Calculated properties

Task: estimate the r2SCAN+rVV10 result for Mg2(OH)3Cl (space group Pmn21) (species: H2O).
Answer: energy to give off H2O 1.16 eV per molecule and mass that the first step gives off as H2O 13.3 %

Task: estimate the r2SCAN+rVV10 result for monoclinic Ca(OH)₂·H₂O (space group Pm) (species: H2O, start: crystal) (remark: the crystal is unstable).
Answer: energy to give off H2O 0.51 eV per molecule